Simulation summary

* ErPdZn (space group P-62m): r²SCAN colour CIELAB (L*) 78, colour CIELAB (a*) 8, colour CIELAB (b*) 6, colour CIELAB (C*) 10
* BaNiAuP (space group P4/nmm): r²SCAN volume 21.7 Å³/atom
* Sr3GeBr2 (space group Immm): r²SCAN+rVV10 shifted to the HSE06 gap refractive index at 589 nm (along a) 2.19, refractive index at 589 nm (along b) 2.96, refractive index at 589 nm (along c) 3.16
* ordered Hf0.5Zr0.5PtSn (space group Pm): r²SCAN volume 21.4 Å³/atom
* RuPd2In3 (space group P4/mmm): r²SCAN width of hyperbolic range 0.00 eV, mean interband ε2 from 800 to 2500 nm 24
* CdGa4P4S (space group R3m): r²SCAN mean electron mass 0.29 m_e
* AgGa2Sn2 (space group P4/mbm): r²SCAN states at the Fermi level 0.41 per eV per atom
* ScRhO3 (space group P21/c): r²SCAN electron density of states mass 8.7 m_e, effective density of conduction states at 300 K 6.5e+20 per cm³, distance to the next conduction band 0.00 eV, hole mass 2.4 m_e, hole density of states mass 2.3 m_e, effective density of valence states at 300 K 8.9e+19 per cm³
* Rb2TmYS4 (space group P2/m): r²SCAN+rVV10 (remark: 4f levels left out) energy above hull 1 meV/atom, density 4.36 g/cm³
* HfNb3C4 (space group Cmmm): r²SCAN theoretical band gap 0.00 eV
* XeF4 (space group P21/c): r²SCAN+rVV10 electron mass (at 9° from c) 1.7 m_e, electron mass (at 9° from the normal to the bc plane) 3.3 m_e, electron mass (along b) 3.8 m_e
* SrGe2P2 (space group P42mc): r²SCAN mean Bader charge (Sr) 1.50 e, mean Bader charge (Ge) 0.33 e, mean Bader charge (P) -1.08 e